formula; symmetry; functional; remark; ΔEf [eV atom⁻¹]
Y₃Sb₂Te; P-3m1; OFR2; doubtful: it includes the strain energy of another functional's geometry; -1.40
SnTiHf₂Te₈; P2/m; r²SCAN+D3(BJ); -; -0.71
Ti₂YS₄I; P4/mmm; r2SCAN; -; -1.52
GeSiC3; Imm2; LDA; doubtful: it includes the strain energy of another functional's geometry; 0.48